Simulation summary

When Ca4BiAsO in I4mm is calculated with r2SCAN meta-GGA, the first moment of the normalized calcium partial phonon density of states is 175 cm-1, the first moment of the normalized bismuth partial phonon density of states is 75 cm-1, the first moment of the normalized arsenic partial phonon density of states is 124 cm-1 and the first moment of the normalized oxygen partial phonon density of states is 346 cm-1.